First-principles data

| formula | space group | system | method | remark | result |
|---|---|---|---|---|---|
| wurtzite AlN | P63mc | Ca on Al's site next to a vacancy of N, net spin 1 μB at charge -1 and 0 μB at charge -2 | DD-r²SCAN | a lower electronic state was found; such values missed their lab check | relaxation energy (charge -1, from the geometry of charge -2) 0.78 eV; Huang Rhys factor (charge -1, from the geometry of charge -2) 22; effective phonon energy (charge -1, along the -1/-2 configuration coordinate) 29 meV; relaxation energy (charge -2, from the geometry of charge -1) 0.73 eV; Huang Rhys factor (charge -2, from the geometry of charge -1) 16; effective phonon energy (charge -2, along the -1/-2 configuration coordinate) 37 meV |
| α-quartz GeO2 | P3121 | Al on Ge's site next to F on O's site, charge 0, atom: O with 1 Al at 1.70 Å and 1 Ge at 1.72 Å, 1.7 Å from the defect | HSE06 ΔSCF on r²SCAN geometries | such values missed their lab check | core-level O 1s binding-energy shift (relative to the perfect crystal) -0.80 eV |